DFT results

Sr4Nb2O9 [P1] was studied in r2SCAN, where its r2SCAN E_g w/o SOC equals 2.35 eV. Ca2BiSbO6 [R-3] was studied in r2SCAN, where its r2SCAN E_g w/o SOC equals 3.12 eV. C10H16B2N2O2 [C2/c] was studied in r2SCAN, where its r2SCAN E_g w/o SOC equals 3.66 eV. Within r2SCAN, Ag2TeS [P1] is found to have a r2SCAN E_g w/o SOC of 0.62 eV. Within r2SCAN, Sr2PbO4-type dicadmium stannate is found to have a r2SCAN E_g w/o SOC of 1.13 eV. Within r2SCAN, CsLi2Cd2F7 [Imm2] is found to have a r2SCAN E_g w/o SOC of 4.33 eV. Within r2SCAN, titanium azide trichloride (Ti(N3)Cl3) [P-1] is found to have a r2SCAN E_g w/o SOC of 2.57 eV. Within r2SCAN, Al2GeSe [I-42d] is found to have a r2SCAN E_g w/o SOC of 1.54 eV. RbLaMgTe3 [Cmcm] was studied in r2SCAN, where its r2SCAN E_g w/o SOC equals 2.22 eV. Mg2CdO2(SO4) [P-1] was studied in r2SCAN, where its r2SCAN E_g w/o SOC equals 3.61 eV. K2NaCaBr5 [Cmc21] was studied in r2SCAN, where its r2SCAN E_g w/o SOC equals 4.93 eV. Within r2SCAN, Ba2PtTiO6 [Fm-3m] is found to have a r2SCAN E_g w/o SOC of 1.27 eV.